{"formula": "tetragonal ZnMgSr2", "sg": "P4/mmm, #123", "xc": "PET-OMat-S (machine-learned potential)", "bulk modulus [GPa]": 22}
{"formula": "tetragonal InZn3Sr", "sg": "I4mm, #107", "xc": "PBEsol+SOC", "average DOS within approximately ±0.2 eV of the Fermi level [states/eV per atom]": 0.449}
{"formula": "orthorhombic Ga3Co3Mn3NbTa2", "sg": "Imm2, #44", "xc": "LDA", "remark": "doubtful: it includes the strain energy of another functional's geometry", "excess enthalpy over a mechanical mixture of F-43m TaMnCoGa and F-43m NbMnCoGa [meV per atom]": -0.266}
{"formula": "trigonal Sc3Te2Se", "sg": "P-3m1, #164", "xc": "SCAN", "average DOS within approximately ±0.2 eV of the Fermi level [states/eV per atom]": 0.747}
{"formula": "tetragonal In2RhAu", "sg": "P4/mmm, #123", "xc": "SevenNet-0 (machine-learned potential)", "lowest ω_opt(Γ) (< 0 if imaginary) [cm^-1]": 12.68}
{"formula": "orthorhombic WHf2VC4", "sg": "Pmmm, #47", "xc": "HSE12s", "computed energy gap [eV]": 0.00}
{"formula": "monoclinic Ca4SeS5", "sg": "Cm, #8", "case": "at the lattice parameters of Ba4SeS5", "xc": "PBEsol", "lowest ω_opt(Γ) (< 0 if imaginary) [cm^-1]": -51.91, "directionally averaged long-wavelength refractive index": 2.580}
{"formula": "rhombohedral AgKN2S6", "sg": "R3m, #160", "xc": "r2SCAN+SOC", "formation energy from the elements [eV atom⁻¹]": 0.29}